crystal & symmetry & case & functional & remark & result \\
\hline
LiScSn$_2$O$_6$ & R3 & - & PBEsol & without LO-TO splitting & top zone-centre optical mode 671 cm-1 \\
CoPd$_2$Zn & P4mm & +1.5% biaxial strain in the (001) plane & LDA & - & N(E) within ~0.2 eV of E$_F$ 0.853 states/eV per atom; average v$_F$ 2.870 10⁵ m/s; spin polarisation of the electronic states near the Fermi level -58.00 %; max. atomic spin moment m$_s$ 1.506 Bohr magnetons; spin-orbit-induced magnetic anisotropy energy (positive for an easy axis) 0.108 meV per atom; magnetocrystalline anisotropy constant K (K > 0 for an easy axis) 1.349 MJ/m³ \\
Al$_4$PAsBiSb & Pm & - & r2SCAN & - & directionally averaged hole effective mass (harmonic mean) 0.187 m0 \\
ordered HfGa$_{0.5}$Al$_{1.5}$ & R$\bar{3}$m & - & HSE06 & - & elastic stiffness coefficient c$_{44}$ 102.9 GPa; ν$_{VRH}$ 0.185; v$_L$ (polycrystal) 5.580 km/s; v$_t$ (polycrystal) 3.470 km/s; Debye temperature from elastic constants 442.6 K \\
GaBN$_2$ & Aem2 & - & rev-vdW-DF2 & - & mean atomic volume 10.9 Å³/atom \\
Ir3CuZn4 & Cmcm & - & r2SCAN & - & mass density 13.98 g/cm³; average nearest-neighbour interatomic distance 2.578 Å; a-axis length 6.016 Å; b-axis length 11.86 Å; cell parameter along the c axis 6.005 Å \\
Mg$_3$Sc$_2$Co$_2$ & C2/m & - & LDA & - & N(E) within ~0.2 eV of E$_F$ 0.720 states/eV per atom \\
AgAlTe$_2$ & Amm2 & - & r²SCAN+D4 & - & N(E) within ~0.4 eV of E$_F$ 0.147 states/eV per atom \\
CoNb$_2$O$_6$ & P4$_2$/mnm & - & PBEsol & - & net spin moment 0.33 Bohr magnetons per atom \\
YFe & P6$_3$/mmc & - & WC & - & computed E$_g$ 0.00 eV \\
HgN$_2$ & C2/m & - & r2SCAN & - & computed smallest direct gap 1.488 eV \\
Mg4PdHg2 & R-3m & - & PBEsol & without LO-TO splitting & top zone-centre optical mode 249 cm-1 \\